Computed values

| Crystal | Space group | Case | Method | Remark | Surface energy per unit area [J m⁻²] |
|---|---|---|---|---|---|
| (100) Lu$_2$MgGe$_2$ surface | P4/mbm | 10.6 Å film | BEEF-vdW | doubtful: it includes the strain energy of another functional's geometry | 1.39 |